Computed values

Formula, Space group, Case, Theory, Remark, Result
w-aluminium nitride, -, "lithium-scandium pair (LiAl–ScAl), charge 0, spin 1, about Cs symmetry, nucleus: N with 3 Al at 1.88 to 1.91 Å and 1 Li at 2.16 Å, with the most spin, mean of 2 alike", PBEsol on HSE06 geometries, -, ¹⁴N isotropic hyperfine coupling constant 6.48 MHz; ¹⁴N dipolar HFCC A_dip (A∥ = A_iso + 2A_dip) 12.7 MHz; ¹⁴N quadrupole coupling constant e²qQ/h 3.85 MHz; net spin within the atom's Voronoi cell 0.557 electrons
amorphous In-Ga-Zn oxide (In:Ga:Zn = 10:1:1), -, "O atom (bonded to 3 In; 2.13 Å from the defect) at interstitial H (charge +1; as a hydroxyl; nearest metals In at 2.5 Å, In at 2.6 Å, In at 2.6 Å, In at 2.8 Å and In at 3.1 Å)", LAK on r2SCAN geometries, such values missed their lab check; a learned potential made the glass; includes a lasting rearrangement of the glass, NQCC C_Q for ¹⁷O 2.96 MHz
monoclinic HfO2, P21/c, "La on Hf's site next to W on Hf's site, charge -1, spin 1, about C1 symmetry, nucleus: W with 7 O at 1.97 to 2.21 Å, part of the defect and with the most spin", DD-PBE0 on HSE06 geometries, "transition-metal guests' couplings missed their lab check; much of the isotropic part may be the PAW potential's error; the PAW potential made test molecules' isotropic parts too large; the orbital term is left out, and may be large; the isotropic part lacks core polarization", isotropic hyperfine parameter a for ¹⁸³W -196 MHz
amorphous In-Ga-Zn-O (In:Ga:Zn = 3:1:2), -, "O atom (bonded to 3 In and 1 Zn; 3.67 Å from the defect) at an O vacancy with one H 3.3 Å away (charge -1; as H on metal; the missing O was bonded to 3 In and 1 Zn; the metals nearest to the vacant site are In at 1.7 Å, In at 2.1 Å, In at 2.5 Å, In at 2.7 Å and Zn at 3.7 Å)", DFT-r2SCAN, "not checked against measurements; a learned potential made the glass; it may ionize in a larger cell; metals trap two of the electrons, and in HSE06 such forms are almost never as stable as charge +1; without the cell's charged background, about 0.2 eV higher per unit of positive charge; with the core hole its sign may differ", "ΔEB(O 1s, initial state) with respect to the pristine-film O average -0.41 eV; defect-induced initial-state shift in the O 1s binding energy of the same atom 0.05 eV"